Simulation summary

ordered Mg0.75Zn0.25O (#65) (+2% biaxial strain in the (001) plane, other dimensions held) was studied in GW (G₀W₀@HSE06), where its calculated smallest direct gap equals 6.176 eV.
Al2Se5 (#87) (-1% biaxial strain in the (001) plane) was studied in DFT-r2SCAN, where its calculated smallest direct gap equals 2.152 eV.
Rb2TlI3 (#71) (+1.5% biaxial strain in the (001) plane) was studied in LDA (VWN), where its calculated smallest direct gap equals 3.253 eV.
NaAgTe (#67) was studied in DFT (LDA), where its calculated smallest direct gap equals 2.103 eV.
Within DFT-HSE06, BaTe3 (#113) is found to have a calculated smallest direct gap of 1.589 eV.
Within HSE12, ZnGaAlSeTe3 (P1) (on the lattice of ZnInAlSeTe3) is found to have a calculated smallest direct gap of 2.487 eV.
Within DFT-HSE06, AlSiP (#156) (-4.5% biaxial strain in the (0001) plane) is found to have a calculated smallest direct gap of 2.755 eV.
TlBiS2 (#166) (at 2 GPa) was studied in DFT-HSE06, where its calculated smallest direct gap equals 0.735 eV. Experimentally, TlBiS2 (R-3m) at ambient pressure has a band gap of 0.4 eV.
AgMg2AlTe4 (#121) (at 1.5 GPa) was studied in DFT (LDA), where its calculated smallest direct gap equals 1.768 eV.
Within r²SCAN+D3(BJ), Hf3S3SeTe2 (P31m) (+3.38% shear strain between [11-20] and [0001]) is found to have a calculated smallest direct gap of 1.212 eV.
Within DFT-PBEsol, ordered In0.25Al0.75P (#121) is found to have a calculated smallest direct gap of 1.601 eV.
B5P3AsSb (#160) (+1.8% shear strain between [1-100] and [0001]) was studied in DFT-r2SCAN, where its calculated smallest direct gap equals 1.872 eV.
Within DFT-r2SCAN, Ca2MgS3 (#164) is found to have a calculated smallest direct gap of 3.804 eV.
Within HSE12s, LiRbKAs (#216) is found to have a calculated smallest direct gap of 0.652 eV.
V2MoO8 (#35) (+2% biaxial strain in the (001) plane, other dimensions held) was studied in DFT-HSE06, where its calculated smallest direct gap equals 2.546 eV.
Within rMGGAC, In2Al2P3Sb (R3m) (+2% biaxial strain in the (11-20) plane) (remark: doubtful: the run may have ended in a false, metastable or unconverged electronic or spin state) is found to have a calculated smallest direct gap of 1.344 eV.